Simulation summary

MnAlSi (manganese aluminum silicide) [I4mm, #107]
functional: r²SCAN's harmonic phonons, and in part a learned potential's expansion of a structure that it relaxed and DFT didn't
zero-point renormalisation (ZPR) of the bandgap using r2SCAN phonons: -93 meV
vibrational correction to the static bandgap at 300 K from r2SCAN lattice dynamics: -125 meV
dE_g/dT near 300 K (r2SCAN phonons): -0.212 meV/K